An aluminum-for-boron substitution next to a carbon-for-nitrogen substitution in hexagonal BN (at the measured lattice, charge +1, atom: B with 2 N at 1.42 to 1.45 Å and 1 C at 1.50 Å, 1.5 Å from the defect) was studied in r2SCAN ΔSCF (remark: such values missed their lab check, which had only other elements), where its B 1s core-level binding energy shift from the defect-free crystal equals 0.14 eV, its initial-state contribution to the B 1s core-level shift relative to the perfect crystal equals 0.52 eV and its core-hole screening component of the boron 1s XPS chemical shift vs. the defect-free crystal equals -0.38 eV.